Computed values

Sb2SiTe4 in R-3m, No. 166; HSE06; calculated band-gap energy: 0.39 eV
Hf2Ni2Si3 in Cmcm; r²SCAN; calculated band-gap energy: 0.00 eV
BaCa2O3 in P-3m1, No. 164; r²SCAN; calculated band-gap energy: 2.90 eV
MgCdSeS in P3m1, No. 156; HSEsol; calculated band-gap energy: 2.35 eV